Calculated properties

Q: What does r2SCAN+rVV10 give for ZnAl2TiS6 [P2/m] (non-spin-polarized)?
A: The average volume per atom is 18 Å³ per atom.

Task: estimate the r2SCAN result for Fe11Si5 [Pm-3m].
Answer: average volume per atom 11 Å³ per atom

Task: estimate the r2SCAN result for CaRuInGe2 [I4/mmm].
Answer: average volume per atom 21 Å³ per atom

Task: estimate the r2SCAN result for NaLiTi3(CN2)3N2 [Cm].
Answer: average volume per atom 11 Å³ per atom